At the rev-vdW-DF2 level, atomic I on tetragonal-phase MoSi₂(112), Si termination, precovered by 2.4 (CH₃)₃CN groups per nm² (surface cell area 1.65 nm²) (remark: this method missed its lab check on clean surfaces; the clean surface's cell may differ in width) shows a change in adsorption energy relative to the clean surface (positive = weaker binding) of 0.19 eV.
At the optB88-vdW//rev-vdW-DF2 level, atomic O on the (211) facet of Rh precovered with 1.7 MeCp ligands per square nanometre (surface cell area 1.78 nm²) (remark: the same calculation in rev-vdW-DF2 missed its lab check on clean surfaces; the layer has a lower arrangement that the search missed; the clean surface's cell may differ in width) shows a change in adsorption energy relative to the clean surface (positive = weaker binding) of -0.02 eV.
At the RPBE//rev-vdW-DF2 level, a SiH₃SiH₂SiH₂ adsorbate on Si-terminated Mo₃Si(110) bearing 14.8 F atoms nm⁻² (surface cell area 1.35 nm²) (remark: the same calculation in rev-vdW-DF2 missed its lab check on clean surfaces; the surface itself rearranges; the layer rearranges into a lower form than its reference; an adsorbate has partly split; the layer has a lower arrangement that the search missed; may include a further rebuilding of the surface) shows a change in adsorption energy relative to the clean surface (positive = weaker binding) of 1.84 eV.
According to r²SCAN+rVV10//rev-vdW-DF2, Si₂Cl₆ coadsorbed with a pre-existing acetylacetonate adlayer (2.6 acac per nm²) on a Co/Si-terminated CoSi(100) slab (1.56 nm² cell, acac: acetylacetonate) (remark: the same calculation in rev-vdW-DF2 missed its lab check on clean surfaces; an adsorbed state may be short-lived; the slab's lower magnetic state isn't used; the clean surface's cell may differ in width; it binds differently on the clean surface) has a change in adsorption energy relative to the clean surface (positive = weaker binding) of 1.31 eV.
According to RPBE//rev-vdW-DF2, MoBr₄* on C₂H₅-precovered Mo(110), 3.6 C₂H₅ nm⁻² (surface cell area 1.12 nm²) (remark: the same calculation in rev-vdW-DF2 missed its lab check on clean surfaces; an adsorbed state may be short-lived; it may split as it lands) has a change in adsorption energy relative to the clean surface (positive = weaker binding) of 2.01 eV.
At the r²SCAN+rVV10//rev-vdW-DF2 level, Ir(CH₂CHCH₂)₃* on CH₃C-precovered Ir(111), 5.0 CH₃C nm⁻² (surface cell area 1.61 nm²) (remark: the same calculation in rev-vdW-DF2 missed its lab check on clean surfaces; it binds differently on the clean surface) shows a change in adsorption energy relative to the clean surface (positive = weaker binding) of 0.72 eV.
According to rev-vdW-DF2, SiH₃Cl adsorbed on Si-terminated CoSi₂(111) precovered with 4.0 (Cp) per nm² (surface cell area 1.49 nm²) (remark: this method missed its lab check on clean surfaces; the layer has a lower arrangement that the search missed; the clean surface's cell may differ in width) has a change in adsorption energy relative to the clean surface (positive = weaker binding) of -0.10 eV.
At the RPBE//rev-vdW-DF2 level, adsorbed H₂O on Ru(0001) bearing 1.3 preadsorbed 2,4-dimethylpentadienyl (dmpd) groups per nm² (1.59 nm² cell, dmpd: 2,4-dimethylpentadienyl) (remark: the same calculation in rev-vdW-DF2 missed its lab check on clean surfaces; the clean surface's cell may differ in width) shows a change in adsorption energy relative to the clean surface (positive = weaker binding) of 0.09 eV.
According to rev-vdW-DF2, SiCl₄ adsorbed on silicon-terminated IrSi(011) (lattice axes b < a < c) with a precoverage of 19.1 Ir per nm² (surface cell area 1.57 nm²) (remark: this method missed its lab check on clean surfaces; the surface itself rearranges; it binds differently on the clean surface) has a change in adsorption energy relative to the clean surface (positive = weaker binding) of -0.22 eV.
According to r²SCAN+rVV10//rev-vdW-DF2, Ta(CH3)3Cl2 adsorbed on Al-terminated Al3Ta(110) precovered with 3.6 CH3CH(CH2)CH3 per nm² (1.4 nm² cell) (remark: the same calculation in rev-vdW-DF2 missed its lab check on clean surfaces; it binds differently on the clean surface) has a change in adsorption energy relative to the clean surface (positive = weaker binding) of 0.05 eV.
According to RPBE//rev-vdW-DF2, CH3 adsorbed on Al-terminated RuAl(100) precovered with 2.5 (EtCp) per nm² (1.61 nm² cell) (remark: the same calculation in rev-vdW-DF2 missed its lab check on clean surfaces; the layer rearranges into a higher form than its reference, and a lower one may exist; the search may have missed a lower arrangement of the layer; the clean surface's cell may differ in width) has a change in adsorption energy relative to the clean surface (positive = weaker binding) of 1.03 eV.
At the optB88-vdW//rev-vdW-DF2 level, AlCl₃ on the Al/Rh-terminated (110) surface of RhAl at an initial Cl coverage of 5.9 atoms nm⁻² (surface cell area 1.01 nm²) (remark: the same calculation in rev-vdW-DF2 missed its lab check on clean surfaces; an adsorbed state may be short-lived; it may split as it lands) shows a change in adsorption energy relative to the clean surface (positive = weaker binding) of 0.82 eV.
At the r²SCAN+rVV10//rev-vdW-DF2 level, adsorbed TaBr₅ on the silicon-terminated (101̄2) surface of TaSi₂ already bearing 6.5 CH₃ per square nanometer (surface cell area 1.53 nm²) (remark: the same calculation in rev-vdW-DF2 missed its lab check on clean surfaces; the surface itself rearranges; an adsorbed state may be short-lived; the clean surface was searched harder than the layer; it binds differently on the clean surface) shows a change in adsorption energy relative to the clean surface (positive = weaker binding) of 1.29 eV.
According to rev-vdW-DF2, Cu(dmap)2 adsorbed on Al-terminated θ-CuAl2(001) precovered with 3.8 CH3 per nm² (1.83 nm² cell, dmap: 1-dimethylamino-2-propoxide) (remark: this method missed its lab check on clean surfaces; the surface itself rearranges; the layer rearranges into a higher form than its reference, and a lower one may exist; a pose with a barely broken bond is lower; an adsorbed state may be short-lived; a bond is so stretched that an adsorbate may be little more than its pieces; the search may have missed a lower arrangement of the layer; the clean surface was searched harder than the layer) has a change in adsorption energy relative to the clean surface (positive = weaker binding) of 0.28 eV.
At the rev-vdW-DF2 level, atomic H adsorbed on Al/Ni-terminated NiAl(110) precovered with 2.4 dmap per nm² (1.64 nm² cell, dmap: 1-dimethylamino-2-propoxide) (remark: this method missed its lab check on clean surfaces; the layer rearranges into a lower form than its reference; the clean surface's cell may differ in width) shows a change in adsorption energy relative to the clean surface (positive = weaker binding) of -0.04 eV.
At the RPBE//rev-vdW-DF2 level, Si₃H₈(ads) on C54-TiSi₂(111) (Si-term., 13.2 F/nm² preadsorbed) (surface cell area 1.36 nm²) (remark: the same calculation in rev-vdW-DF2 missed its lab check on clean surfaces; the surface itself rearranges; the layer rearranges into a lower form than its reference; it may split as it lands; an adsorbed state may be short-lived; the layer has a lower arrangement that the search missed; the search may have missed a lower arrangement of the layer; may include a further rebuilding of the surface; the layer is metastable; it binds differently on the clean surface) shows a change in adsorption energy relative to the clean surface (positive = weaker binding) of -0.17 eV.